Calculated properties

## MgGe2I6 (C2/m, No. 12)
SCAN+rVV10 results
conduction-band effective mass: 0.48 mₑ

## Mg2Zn3O5 (I-4m2)
MVS results
conduction-band effective mass: 0.30 mₑ

## PGaO2S (P4mm, No. 99)
MGGAC results
conduction-band effective mass: 0.24 mₑ

## Ca3MgTe4 (P-43m, No. 215)
r2SCAN results
conduction-band effective mass: 0.33 mₑ

## BaSr3SbBr5 (Imm2, No. 44)
PBEsol results
conduction-band effective mass: 0.38 mₑ

## Ag2AuGaF6 (C2/m, No. 12)
MGGAC results
conduction-band effective mass: 0.95 mₑ

## Ba2SnS4 (Ama2, No. 40)
r²SCAN+SOC results
conduction-band effective mass: 0.56 mₑ

## Sr3SeTe2 (P-3m1, No. 164)
PBEsol results
conduction-band effective mass: 0.34 mₑ

## ordered Mg0.5Zn0.5SiP2 (Cm, No. 8)
LDA results
conduction-band effective mass: 0.37 mₑ

## ordered Cd0.2Hg0.4Zn0.4O (R3m, No. 160)
HSE06 results
conduction-band effective mass: 0.11 mₑ

## Mg2LaNbO6 (R3, No. 146)
WC results
remark: doubtful
conduction-band effective mass: 2.37 mₑ

## Sc2SnSe3S (Cm, No. 8)
r²SCAN+SOC results
conduction-band effective mass: 0.40 mₑ

## Cd5S2Te3 (Imm2)
PBEsol results
remark: doubtful: the gap is so narrow that the bands may be inverted
conduction-band effective mass: 0.06 mₑ

## Ba2Bi2O2TeS2 (C2/m, No. 12)
r2SCAN results
conduction-band effective mass: 0.37 mₑ

## Al7PSb6 (I-4m2, No. 119)
OFR2 results
conduction-band effective mass: 0.24 mₑ

## CsAg2Cl3 (Immm, No. 71)
PBEsol results
conduction-band effective mass: 0.33 mₑ